HSE06 predicts that ordered In0.5Al2.5N2Sb [R3] (remark: doubtful: it includes the strain energy of another functional's geometry) has a formation enthalpy of -0.51 eV per atom.
HSE06 gives Heusler InFeCo2 a formation enthalpy of -0.11 eV per atom.
r2SCAN gives GaAg2BS4 [I-4] a formation enthalpy of -0.50 eV per atom.
HSE06 predicts that InMoZr2 [P4/mmm] has a formation enthalpy of -0.29 eV per atom.
LDA gives PbMo3 [Pm-3n] a formation enthalpy of 0.39 eV per atom.
r2SCAN gives NiCoTe4 [P21/c] a formation enthalpy of -0.14 eV per atom.
LDA predicts that Hg3BeSe2Te2 [Cmm2] (remark: doubtful: it includes the strain energy of another functional's geometry) has a formation enthalpy of -0.23 eV per atom.
rVV10 gives ordered In1.5Al0.5Te3 [Cm] a formation enthalpy of -0.26 eV per atom.
r2SCAN gives NbZnLaSrO6 [P1] (remark: doubtful) a formation enthalpy of -3.02 eV per atom.
optB88-vdW predicts that ZrHfCN [P4/mmm] (remark: doubtful: it includes the strain energy of another functional's geometry) has a formation enthalpy of -1.67 eV per atom.
PBEsol gives SiMoO5 [C2/c] a formation enthalpy of -2.26 eV per atom.
r2SCAN predicts that Zn2Cu2Ca [I4/mmm] has a formation enthalpy of -0.16 eV per atom.
r²SCAN+SOC predicts that PtRuMoW [Ama2] has a formation enthalpy of 0.00 eV per atom.
r2SCAN gives Zn2Cd4Se3STe2 [C2] a formation enthalpy of -0.70 eV per atom.
PBEsol predicts that ordered PdIn0.5Ga0.5 [Fm-3m] has a formation enthalpy of -0.53 eV per atom.
HSE06 predicts that In3Cr2NbHf6 [Cmmm] has a formation enthalpy of 0.03 eV per atom.
r2SCAN predicts that ordered CsPbBr1.5Cl1.5 [Cm] has a formation enthalpy of -1.69 eV per atom.
RPA@r²SCAN gives Zr2Hf [P-6m2] a formation enthalpy of 0.03 eV per atom.
LDA gives ZrZnK2S4 [P2/m] a formation enthalpy of -1.41 eV per atom.
PET-OMat-S (machine-learned potential) predicts that W2Ca3N6 [I4/mmm] has a formation enthalpy of -0.98 eV per atom.
LDA predicts that ordered CsSr0.5Ca0.5Cl3 [Fm-3m] has a formation enthalpy of -2.50 eV per atom.
MS-PBEl predicts that AlLiS2O8 [C2/m] (remark: doubtful: it relaxed to a cell whose proportions differ from the given one's by over 8%) has a formation enthalpy of -1.81 eV per atom.
RPA@r²SCAN gives Ga2NbTi [P4/mmm] a formation enthalpy of -0.44 eV per atom.
vdW-DF-C09 predicts that IrMo [Amm2] (remark: doubtful: it includes the strain energy of another functional's geometry) has a formation enthalpy of -0.21 eV per atom.
HSE06 gives ordered LaNiAs0.5Sb0.25P0.25 [Imm2] a formation enthalpy of -1.21 eV per atom.
PET-OMat-S (machine-learned potential) gives HgCuAgSiTe4 [I-4] a formation enthalpy of -0.12 eV per atom.
vdW-DF-cx predicts that Al2CuZnPt4 [Cmmm] (remark: doubtful: it includes the strain energy of another functional's geometry) has a formation enthalpy of -0.81 eV per atom.
PBEsol gives AlB2-type ZrB2 a formation enthalpy of -1.08 eV per atom. Experimentally, it has a formation enthalpy of -73.8 kcal/mol (298 K).
MS-B86bl gives FeMnB2 [Amm2] a formation enthalpy of -0.42 eV per atom.
r2SCAN gives YAsTe [P4/nmm] a formation enthalpy of -1.33 eV per atom.
LDA predicts that ordered In0.25Al0.75As0.5Sb0.5 [Pm] has a formation enthalpy of -0.23 eV per atom.
r2SCAN predicts that Al3Au4Hf [P4/mmm] has a formation enthalpy of -0.40 eV per atom.